First-principles data

monoclinic CuIrCa4 (C2/c), (001) surface plane, 8.0 Å thick
functional: vdW-DF3-opt1
density of states within about 0.2 eV of the Fermi energy: 0.763 states/eV per atom

Cs2CdI4 (P21/m), Ga substituting for Cd, 1 in 4
functional: PBEsol
substitution energy: 1.07 eV

hexagonal Al2FeTa6 (P-62m)
functional: r2SCAN
lattice parameter a: 7.329 Å
cell length c: 3.223 Å
density: 13.24 g/cc
⟨dNN⟩: 2.620 Å
average distance d_avg from Al to the 9 nearest atoms: 2.763 Å

hexagonal Co3Ir3MoW (P-6m2)
functional: BEEF-vdW
density of states within about 0.4 eV of the Fermi energy: 0.767 states/eV per atom
electron spin polarization in an energy window around EF: 0.38 %
largest local magnetic moment (spin contribution): 0.832 μB

PdAsN (P213)
functional: PBEsol+DMFT
maximum PM-phase persistent d-shell moment: 0.000 μB
largest equal-time local magnetic moment of any d shell: 0.928 μB

trigonal Mo6Ta2Ti (P-31m), (10-10) surface plane, 13.3 Å thick
functional: BEEF-vdW
electron work function: 4.72 eV

tetragonal Au2RhSc (I4/mmm)
functional: r2SCAN+SOC
remark: doubtful: it includes the strain energy of another functional's geometry
formation energy per atom: -0.71 eV per atom

Sn3Ge5 (Pmm2), Bi substituting for Sn (site 1 of 3), 1 in 12
functional: PBEsol
density of states within about 0.4 eV of the Fermi energy: 0.186 states/eV per atom

In4Ga3BSb8 (P3m1)
functional: MS-B86bl
density of states within about 0.4 eV of the Fermi energy: 0.087 states/eV per atom
E_mix (ref. InBSb2 and InGaSb2, both P3m1): -1.381 meV per atom

trigonal AlIn2N2As (P3m1), neutral v(In) (4-fold site), 24-atom supercell
functional: HISS
density of states within about 0.4 eV of the Fermi energy: 0.301 states/eV per atom

Al2S3 (Cmc21)
functional: PET-OMat-S+D3(BJ) (machine-learned potential)
average volume per atom: 19.2 Å3/atom

orthorhombic HfEuS3 (Pnma), (001) surface plane, 12.9 Å thick
functional: r2SCAN
electron affinity χ: 4.01 eV

trigonal GaBaNaF6 (P312), neutral H(i), 27-atom simulation cell, with respect to the elemental phases
functional: PBEsol
E_f: 2.35 eV

monoclinic NiRhY4 (C2/c)
functional: PET-MAD-S 1.6 (machine-learned potential)
average volume per atom: 24.9 Å3/atom

KAuH3 (I4/mmm), Zn substituting for Au (4-fold site), 1 in 8
functional: LDA
remark: doubtful
total magnetic moment per cell: 0.028 μB
largest local magnetic moment (spin contribution): 0.005 μB

rhombohedral Sn2AgSb (R-3m), (11-20) surface plane, 4.2 Å thick
functional: LDA
remark: doubtful: it includes the strain energy of another functional's geometry
surface energy γ: 0.57 J/m2

tetragonal Al2Ta3 (P4/mbm), (100) surface plane, 13.8 Å thick
functional: r2SCAN
density of states within about 0.2 eV of the Fermi energy: 0.554 states/eV per atom

monoclinic Pb3SeTe2 (C2/c), (010) surface plane, 20.2 Å thick
functional: r2SCAN+rVV10
electron affinity χ: 4.05 eV

monoclinic Sn3V2Te10 (C2/m)
functional: LDA
remark: doubtful: the smearing may have much effect on the result
total magnetic moment per atom: 0.03 μB/atom

trigonal Ti6NO2 (P-31m), (11-20) surface plane, 7.7 Å thick
functional: MGGAC
electron work function: 3.65 eV

tetragonal GaMnGe (I4/mmm)
functional: LDA
computed energy gap: 0.00 eV

monoclinic CoIr4 (C2/m), neutral v(Ir), 30-atom supercell
functional: r2SCAN
density of states within about 0.4 eV of the Fermi energy: 0.969 states/eV per atom
electron spin polarization in an energy window around EF: -11.31 %
total magnetic moment per cell: 14.66 μB
largest local magnetic moment (spin contribution): 2.097 μB

monoclinic Pd8Sc (C2/m)
functional: r2SCAN
average volume per atom: 15.3 Å3/atom

cubic ReRb2Br6 (Fm-3m)
functional: LDA (VWN)
remark: not the ground state
largest local magnetic moment (spin contribution): 1.869 μB